Simulation summary

Crystal  Symmetry  Case  Method  Cell volume per atom [Å3/atom]
ordered Ge0.25Si0.75O2  C2/m  (010) in-plane biaxial strain of +1.5%  DFT (PBE)  8.6